{"compound": "amorphous In-Ga-Zn oxide (In:Ga:Zn = 1:4:1)", "system": "O atom (bonded to 1 Ga and 2 Zn; 1.68 Å from the defect) at interstitial H (charge -1; as a hydroxyl; nearest metals Ga at 2.4 Å, Zn at 2.5 Å, Ga at 2.8 Å, In at 2.8 Å and Zn at 3.0 Å)", "method": "LAK on r²SCAN geometries", "remark": "such values missed their lab check; a learned potential made the glass; metals trap two of the electrons, and in HSE06 such forms are almost never as stable as charge +1", "¹⁷O quadrupole coupling constant (C_Q) [MHz]": -2.47}
{"compound": "amorphous In-Ga-Zn oxide (In:Ga:Zn = 3:1:1)", "system": "O atom (bonded to 2 In, 1 Ga and 1 Zn; 3.11 Å from the defect) at an O vacancy (charge 0; the missing O was bonded to 2 In and 2 Zn; nearest metals Zn at 1.4 Å, Zn at 1.5 Å, In at 2.4 Å, In at 2.6 Å and Zn at 3.6 Å)", "method": "r²SCAN", "remark": "such values missed their lab check; a learned potential made the glass", "¹⁷O quadrupole coupling constant (C_Q) [MHz]": 2.85, "EFG asymmetry parameter η": 0.33}
{"compound": "amorphous 4:1:1 indium-gallium-zinc oxide", "system": "O atom (bonded to 3 In and 1 Zn; 3.24 Å from the defect) at interstitial H (charge -1; as a hydroxyl; nearest metals Zn at 2.4 Å, In at 2.7 Å, In at 3.1 Å, Ga at 3.1 Å and Ga at 3.2 Å)", "method": "HSE06 on r²SCAN geometries", "remark": "such values missed their lab check; a learned potential made the glass; it may ionize in a larger cell; metals trap two of the electrons, and in HSE06 such forms are almost never as stable as charge +1; includes a lasting rearrangement of the glass", "¹⁷O quadrupole coupling constant (C_Q) [MHz]": -2.54}
{"compound": "amorphous In-Ga-Zn oxide (In:Ga:Zn = 2:1:2)", "system": "O atom (of a hydroxyl; neighbours Ga at 1.92 Å (which has 4 O), In at 2.15 Å (6 O); H at 0.989 Å; 0.99 Å from the defect) at an O vacancy holding two H (charge +2; as one H on metal and a hydroxyl; the missing O was bonded to 1 In, 1 Ga and 1 Zn; nearest metals Ga at 1.7 Å, In at 2.3 Å, Zn at 2.4 Å, In at 3.3 Å and Zn at 3.4 Å)", "method": "r²SCAN", "remark": "such values missed their lab check; a learned potential made the glass; the sign means little, as η is near 1", "¹⁷O quadrupole coupling constant (C_Q) [MHz]": -4.98, "EFG asymmetry parameter η": 1}